Computed values

With RPBE-D3//r2SCAN+rVV10, we obtain for HNEt2 adsorbed on α-quartz SiO2(0001) with 9.7 geminal silanols per nm² (coverage 0.70 per nm², reacted: C4H12N (with H from the surface, unbound)) (remark: the same calculation in r2SCAN+rVV10 missed its lab check; other products may be lower) a reactive adsorption energy from the gas (negative if exothermic) of -0.85 eV. Calculations on Si2Cl6 adsorbed on bare Si(100), with buckled dimers (p(2×2)) (coverage 0.85 per nm², reacted: split into Si2Cl5 (on Si) and Cl (on Si), 1 Si-Cl bond opened) with rev-vdW-DF2//r2SCAN+rVV10 (remark: the same calculation in r2SCAN+rVV10 missed its lab check; other products may be lower) yield a reactive adsorption energy from the gas (negative if exothermic) of -2.65 eV.